Calculated properties

Within r²SCAN+rVV10, tetragonal (P42/nmc) Hf0.5Zr0.5O2 with Sr on 3.12% of the cation sites and compensating vacancies on 1.56% of the O sites (clamped to the polar phase's (111) plane at 0% biaxial strain, in its own lowest orientation, one quasi-random Zr16Hf15SrO63 cell) is found to have an average transverse effective charge Z*_T of Sr of 2.60 e, an average transverse effective charge Z*_T of Hf of 5.27 e, an average transverse effective charge Z*_T of Zr of 5.39 e and an average transverse effective charge Z*_T of O of -2.66 e.
Within r²SCAN+rVV10, polar orthorhombic (Pca21) HfO2 with Sr on 6.25% of the cation sites and compensating vacancies on 3.12% of the O sites ((111) film at -2% biaxial strain, one quasi-random Hf30Sr2O62 cell) is found to have an average transverse effective charge Z*_T of Sr of 2.65 e, an average transverse effective charge Z*_T of Hf of 5.14 e and an average transverse effective charge Z*_T of O of -2.57 e.
Within r²SCAN+rVV10, polar orthorhombic (Pca21) ZrO2 with Sr on 3.12% of the cation sites and compensating vacancies on 1.56% of the O sites ((001) film at +3% biaxial strain, one quasi-random Zr31SrO63 cell) is found to have an average transverse effective charge Z*_T of Sr of 2.62 e, an average transverse effective charge Z*_T of Zr of 5.34 e and an average transverse effective charge Z*_T of O of -2.67 e.
Within r²SCAN+rVV10, HfO₂:Sr (3.12 cat%) in the monoclinic P21/c phase with compensating V_O on 1.56% of sites (film constrained in plane to the (001) net of the polar phase, biaxially strained by -3%, own lowest-energy orientation, alloy modeled by one Hf₃₁SrO₆₃ SQS) is found to have an average transverse effective charge Z*_T of Sr of 2.71 e, an average transverse effective charge Z*_T of Hf of 5.13 e and an average transverse effective charge Z*_T of O of -2.57 e.
Within r²SCAN+rVV10, polar orthorhombic (Pca21) Hf₀.₇₅Zr₀.₂₅O₂ with Sr on 6.25% of the cation sites and compensating vacancies on 3.12% of the O sites (unstressed, disorder represented by a single Hf₂₃Zr₇Sr₂O₆₂ quasirandom cell) is found to have an average transverse effective charge Z*_T of Sr of 2.64 e, an average transverse effective charge Z*_T of Hf of 5.16 e, an average transverse effective charge Z*_T of Zr of 5.23 e and an average transverse effective charge Z*_T of O of -2.59 e.
Within r²SCAN+rVV10, strontium-doped tetragonal Hf₀.₅Zr₀.₅O₂ (space group P42/nmc) with Sr on 6.25% of its cation sites and compensating vacancies on 3.12% of its O sites (film constrained in plane to the (111) net of the polar phase, biaxially strained by -2%, own lowest-energy orientation, alloy modeled by one Hf₁₅Zr₁₅Sr₂O₆₂ SQS) (remark: the tetragonal cell is distorted, and is tetragonal only on average) is found to have an average transverse effective charge Z*_T of Sr of 2.63 e, an average transverse effective charge Z*_T of Hf of 5.22 e, an average transverse effective charge Z*_T of Zr of 5.29 e and an average transverse effective charge Z*_T of O of -2.63 e.